Crystal & Space group & Theory & Remark & Result \\
\hline
Sr3Pt3Cu & C2/m & DFT-r2SCAN & - & formation energy -0.73 eV per atom \\
cubic VTi3N4 & Pm-3m & DFT-r2SCAN & metallic, and in good metals electrons carry most of the heat & bulk over shear modulus 1.43; longitudinal sound speed 10.0 km/s; transverse sound speed 6.04 km/s; mean sound speed 6.68 km/s; Debye temperature 942 K; minimum lattice thermal conductivity 2.8 W/(m K) \\
triclinic C14H15NO5 & P-1 & r2SCAN+rVV10 & - & nearest neighbours (H–N) 1.03 Å; nearest neighbours (C–H) 1.08 Å; nearest neighbours (C–O) 1.21 Å; nearest neighbours (C–C) 1.39 Å \\
orthorhombic AlZrSc6 & Cmmm & DFT-r2SCAN & - & calculated band gap 0.00 eV \\
orthorhombic In2NbTi3 & Cmmm & DFT-r2SCAN & - & states at the Fermi level per eV per atom of its element (Ti 3d) 0.84; states at the Fermi level per eV per atom of its element (Nb 4d) 0.41; states at the Fermi level per eV per atom of its element (In 5s) 0.008; states at the Fermi level per eV per atom of its element (In 5p) 0.12 \\
monoclinic CdCu2SiTeSe3 & Cm & DFT-HSE06 & - & calculated least direct gap 1.38 eV; calculated band gap with spin-orbit coupling 1.26 eV; calculated least direct gap with spin-orbit coupling 1.26 eV \\
monoclinic AuAg3Sr2 & Cm & DFT-r2SCAN & - & mean Bader basin volume (Sr) 20.0 Å³; mean Bader basin volume (Ag) 26.8 Å³; mean Bader basin volume (Au) 30.9 Å³ \\
monoclinic ScY2LaTe4 & P2/m & r2SCAN+rVV10 & - & states at the Fermi level per eV per atom of its element (La 5d) 0.83; states at the Fermi level per eV per atom of its element (La 4f) 0.24; states at the Fermi level per eV per atom of its element (Y 4d) 0.89; states at the Fermi level per eV per atom of its element (Sc 3d) 1.66; states at the Fermi level per eV per atom of its element (Te 5s) 0.008; states at the Fermi level per eV per atom of its element (Te 5p) 0.076 \\
tetragonal Zn4AuSr2Si3 & P-4m2 & DFT-r2SCAN & - & absorption of a small sphere in water (400 to 700 nm) 12 μm²/μm³; absorption of a small sphere in water (700 to 1350 nm) 8.2 μm²/μm³ \\
monoclinic Zn9Au3Y & C2/m & DFT-r2SCAN & - & mean Bader charge (Y) 1.71 e; mean Bader charge (Au) -0.94 e; mean Bader charge (Zn) 0.12 e \\
orthorhombic Cu3AsTe4 & Pmn21 & r2SCAN+rVV10 & - & mean Bader basin volume (Cu) 16.5 Å³; mean Bader basin volume (As) 24.3 Å³; mean Bader basin volume (Te) 33.6 Å³ \\
NbCu2 & P6/mmm & DFT-r2SCAN & - & formation energy -0.02 eV per atom \\